Calculated properties

C16H16N2O5Zn (space group P-1) was studied in r2SCAN+rVV10, where its EFG V_zz (Zn) equals -3.76 ×10²¹ V/m², its Zn quadrupolar asymmetry parameter η_Q equals 0.79, its magnitude of the Zn quadrupole coupling constant equals 11.1 MHz and its highest Zn NQR frequency equals 3.04 MHz.
Within r2SCAN+rVV10, PaBa2Rb3Te6 (space group C2/m) is found to have an EFG V_zz (Ba) of 3.48 ×10²¹ V/m², a Ba quadrupolar asymmetry parameter η_Q of 0.16, a magnitude of the Ba quadrupole coupling constant of 19.8 MHz, a highest Ba NQR frequency of 9.96 MHz, an EFG V_zz (Pa) of -1.65 ×10²¹ V/m² and a Pa quadrupolar asymmetry parameter η_Q of 0.14.